Within DFT-r2SCAN, KMn2Cl7 (Cmmm, No. 65) (remark: not the ground state; doubtful) is found to have a hole conductivity effective mass (directional harmonic mean) of 1.562 m_0 and a highest spin magnetic moment among all atomic sites of 3.719 μB.